Calculated properties

crystal  case  functional  H-O bond length of the newly formed bond in the product [Å]  S-Mg bond length of the newly formed bond in the product [Å]
bare MgO(100)  reaction H2S → SH* + H* (dissociative adsorption), 1.41 nm² cell  r²SCAN+rVV10  1.03  2.56